Calculated properties

Calculations on a 2D form of NbGeTe₄ with HISS yield a work function Φ of 4.70 eV. Calculations on the (110) Sc₂ZnGa surface (space group Fm3̄m, #225) (9.3 Å film) with PBEsol yield a work function Φ of 3.88 eV. With MGGAC, we obtain for the (110) surface of Zr3RhN (space group Cmcm) (9.4 Å film) a work function Φ of 3.38 eV. Calculations on the (111) surface of Sc6Sn2O (space group Fm-3m) (15.3 Å film) with r2SCAN yield a work function Φ of 3.84 eV. Calculations on the (110) surface of Zr2TiNb2N5 (space group I4mm) (4.4 Å film) with HSE12s yield a work function Φ of 2.74 eV. Calculations on the (110) surface of La2ZnIn (space group P4/mmm) (8.0 Å film) with rev-vdW-DF2 yield a work function Φ of 3.37 eV. With r2SCAN+SOC, we obtain for the (100) surface of MgRuGa (space group Amm2) (14.7 Å film) a work function Φ of 4.17 eV. Calculations on a 2D form of Ta₂MoS₅Se (space group Cm, #8) (1 layer) with r2SCAN+D3(BJ) (remark: doubtful) yield a work function Φ of 5.96 eV.